[PBEsol] Fe3CoPd4Mn4Ni4 in P2/m, #10 (remark: doubtful): net magnetic moment μ = 0.61 μB/atom
[HSE06] Sc8C2BiPb3 in Amm2, #38: formation energy per atom = -0.81 eV atom⁻¹
[HSE06] La6Pd13Zn4 in Im-3m, Co substituting for Pd (6-fold site), 1 in 26: density of states N(E) averaged over approximately EF ± 0.4 eV = 0.331 states/eV per atom
[r2SCAN+D3(BJ)-ATM] In6NP4As in P3m1, #156, point defect Ge_In (site 2 of 6), 1 out of 18 (remark: doubtful): substitution energy E_sub = 1.03 eV
[r2SCAN] Hf2TaSe4Te2 in P3m1, #156, neutral point defect Va_Se (site 3 of 4), 36-atom supercell, referenced to the pure elements (remark: doubtful: it includes the strain energy of another functional's geometry): formation energy = 3.99 eV
[HISS] Co3Cu2Al8 in Cmmm, #65, point defect Fe_Co (8-fold site), 1 out of 6: density of states N(E) averaged over approximately EF ± 0.4 eV = 0.236 states/eV per atom
[r2SCAN] NbNi2, slab model of the (001) surface, film thickness ~11 Å, plane indexed on the ordered lattice: work function Φ = 4.62 eV
[r2SCAN] (100)-oriented LaFeSi2 surface in Cmcm, #63, thickness t = 10.3 Å (remark: doubtful): spin polarisation in the vicinity of the Fermi level = -7.52 %
[HSEsol] (100)-oriented HfZr2N surface in Cmc2_1, #36, thickness t = 8.0 Å: density of states N(E) averaged over approximately EF ± 0.2 eV = 0.529 states/eV per atom
[r2SCAN] C11b Cr2Al: density of states N(E) averaged over approximately EF ± 0.4 eV = 0.710 states/eV per atom
[HSE06] (010)-oriented CdHgZn2Te4 surface in Cm, #8, thickness t = 6.6 Å: calculated energy gap = 2.42 eV
[HSE06] Rh3Sn in Fmmm: density of states N(E) averaged over approximately EF ± 0.4 eV = 0.772 states/eV per atom, Voigt–Reuss–Hill shear modulus = 84.00 GPa, Young's modulus (Voigt–Reuss–Hill average) = 224.8 GPa, polycrystalline Poisson's ratio ν (Hill average) = 0.338, aggregate compressional wave velocity VP = 5.375 km/s, polycrystalline transverse sound velocity = 2.657 km/s
[r2SCAN] (11-20)-oriented Nb4AuSiC2 surface in P-6m2, #187, thickness t = 4.8 Å: average nearest-neighbor distance ⟨dNN⟩ = 2.243 Å, extent of the slab's atomic coordinates along the surface normal = 3.441 Å, minimum nearest-neighbour distance = 2.033 Å
[r2SCAN] (100)-oriented W2Mo8Cr surface in C2/m, #12, thickness t = 15.3 Å: work function Φ = 4.25 eV
[PBEsol] MnCuFeGe3 in Imma, #74: mean atomic volume = 14.1 Å^3/atom
[SCAN] orthorhombic cadmium stannate, neutral point defect Va_Sn, 28-atom supercell, referenced to the pure elements (remark: doubtful: it includes the strain energy of another functional's geometry): formation energy = 11.20 eV